crystal, symmetry, functional, remark, formation energy per atom [eV/atom], measured
A15 PtNb3, -, SevenNet-0 (machine-learned potential), -, -0.40, -
BiSc8Sb3S4, "Fmm2, #42", PET-OMAD-S (machine-learned potential), -, -1.39, -
Cu4Ni4Pd, "I4/mmm, #139", r2SCAN, -, 0.03, -
RuTa4, "I4/m, #87", rev-vdW-DF2, doubtful: it includes the strain energy of another functional's geometry, -0.21, -
In7Mg2Ba3, "R-3m, #166", PET-OMat-S (machine-learned potential), -, -0.39, -
TlCaTeI, "R3m, #160", rVV10, -, -1.26, -
BeSb2, C2/c, HSE06, -, -0.03, -
InCuSTe, "Cc, #9", r2SCAN+rVV10, -, -0.49, -
Co4Ni6CuRu, I4/mmm, LDA, doubtful: it includes the strain energy of another functional's geometry, 0.10, -
AlNiIrY2, "Imm2, #44", LDA, doubtful: it includes the strain energy of another functional's geometry, -0.74, -
Co2Fe3Mn6Ge, "Cmmm, #65", optPBE-vdW, doubtful: it includes the strain energy of another functional's geometry, 0.04, -
Ru5V7, "Cmmm, #65", HSE06, doubtful: it includes the strain energy of another functional's geometry, -0.43, -
ScKSe2, "R3m, #160", optB88-vdW, doubtful: it includes the strain energy of another functional's geometry, -1.74, -
Sn2VMnSe8, "P-1, #2", r2SCAN+rVV10, not the ground state, -0.55, -
monoclinic diarsenic tritelluride, -, LDA, doubtful: it includes the strain energy of another functional's geometry, 0.00, "formation enthalpy -37.7 kJ/mol, or -0.0781 eV/atom (monoclinic, 298.15 K)"
Pd9Sc2Te, "P4/mmm, #123", PBEsol, -, -0.65, -